{"compound": "Na2(OH)2·3H2O", "space_group": "Cm", "method": "r²SCAN+rVV10", "magnetic moment per atom [μB per atom]": 0.00}